DFT results

Crystal; Symmetry; Case; Functional; Remark; Result
B2 AuMg; Pm-3m; +2.25% biaxial strain in the (001) plane; SOGGA; -; softest optical mode frequency at q = 0 (negative if unstable) 204.7 cm-1
MgLaGa₂; P4/mmm, No. 123; -; MACE-MPA-0 (machine-learned potential); -; softest optical mode frequency at q = 0 (negative if unstable) 45.14 cm-1
ZrInAl₂; I4̄m2, No. 119; -; MACE-MPA-0 (machine-learned potential); -; softest optical mode frequency at q = 0 (negative if unstable) 122.5 cm-1
Ge3Si; Pmma; -3% biaxial strain in the (010) plane; GGA-PBEsol; -; softest optical mode frequency at q = 0 (negative if unstable) 62.11 cm-1
Sr₂MnO₂F₂; I4/mmm, No. 139; in the Sr₂CuO₂F₂ lattice; r²SCAN; -; softest optical mode frequency at q = 0 (negative if unstable) 126.0 cm-1
NbCdI₄; C2/m, No. 12; -; LDA; -; softest optical mode frequency at q = 0 (negative if unstable) 49.85 cm-1
MgGd₃O; Pm3̄m, No. 221; -; GGA-PBEsol; not the ground state; softest optical mode frequency at q = 0 (negative if unstable) 89.55 cm-1
YScIn₂N₄; P4mm, No. 99; -; MACE-MPA-0 (machine-learned potential); -; softest optical mode frequency at q = 0 (negative if unstable) 92.67 cm-1
ScInAlN₃; P3m1, No. 156; -; PET-OMAD-S (machine-learned potential); -; "softest optical mode frequency at q = 0 (negative if unstable) 132.8 cm-1; mean phonon thermal conductivity κ_ph at a temperature of 300 K 8.776 W/mK; lattice thermal conductivity perpendicular to the c axis at room temperature 9.012 W/mK; c-axis component of the lattice thermal conductivity tensor at room temperature 8.305 W/mK; average lattice thermal conductivity of the isotopically pure crystal at room temperature 8.783 W/mK"
ordered Mg₀.₂₅Cd₀.₂₅Zn₀.₅S; Amm2, No. 38; -; GGA-PBEsol; -; "softest optical mode frequency at q = 0 (negative if unstable) 53.98 cm-1; mean clamped-ion dielectric constant 5.629; directionally averaged long-wavelength refractive index 2.373"
GeP2; Pa-3; at 8 GPa; HSE06; -; softest optical mode frequency at q = 0 (negative if unstable) 100.5 cm-1
Sb₂Se₂Te; R3m, No. 160; -2.4% strain applied along the [11̄00] axis; r²SCAN+D3(BJ); -; softest optical mode frequency at q = 0 (negative if unstable) 45.19 cm-1